Computed values

Ni(001) on ZnO(11−20) (wurtzite structure)
functional: r²SCAN+rVV10 with HSE06 band edges
n-type Schottky barrier height: 0.168 eV
expt.: Ni on ZnO: Schottky barrier for electrons = 0.613 eV (MBE film on sapphire, I-V)

TiC(100) contact to Y2MoO6(110)
functional: r²SCAN+rVV10 with HSE06 band edges
remark: this method failed a lab check: a barrier's change between two metals on one substrate
n-type Schottky barrier height: 1.28 eV
p-type Schottky barrier height: 2.05 eV